Simulation summary

HfSiC2 [No. 160], (11-20) face, 6.6 Å slab | PBE | surface energy σ: 1.50 J/m2
GeSiO4 [No. 20], (110) face, 15.2 Å slab | LDA | calculated lowest direct bandgap: 4.502 eV
hcp silver, Ge_Ag, 1-in-36 replacement | r²SCAN (remark: doubtful) | substitution energy E_sub: 0.32 eV
YMn6Sn3SiGe2 [No. 187] | PBE | calculated E_g: 0.00 eV
Ga6PAs5 [No. 156], neutral V_As (site 2 of 5), 36-atom host supercell, chemical potentials taken from the elemental phases | PBE+D3(BJ) (remark: doubtful: it includes the strain energy of another functional's geometry) | formation enthalpy: 2.87 eV
WMoN2 [No. 44], (100) face, 7.2 Å slab | r²SCAN | D(E) averaged from about 0.2 eV below to about 0.2 eV above E_F: 0.570 states/eV per atom
HfTaC2 [R-3m] | r2SCAN+D3(BJ)-ATM | D(E) averaged from about 0.4 eV below to about 0.4 eV above E_F: 0.256 states/eV per atom
Ti3Cr2N5 [No. 12] | PET-OMat-S (machine-learned potential) (remark: without LO-TO splitting) | highest-frequency Γ mode without LO–TO splitting: 600 1/cm
TaNbTiVO8 [No. 8] | rev-vdW-DF2 | net spin moment: 0.20 μ_B/atom
ScTaGe4 [No. 22], (110) face, 4.4 Å slab | WC (remark: doubtful: it includes the strain energy of another functional's geometry) | surface energy σ: 1.28 J/m2
rhombohedral Bi [R-3m], (10-11) surface, 18.6 Å film | PBEsol | surface energy σ: 0.37 J/m2; vs measured: Bi (phase not stated): mean surface energy 0.521 J/m² (512 K, in vacuum or argon)
SnGeSi2O8 [No. 5], neutral V_O (site 2 of 4), 24-atom host supercell, chemical potentials taken from the elemental phases | PBE+D3(BJ) (remark: doubtful: it includes the strain energy of another functional's geometry) | formation enthalpy: 3.37 eV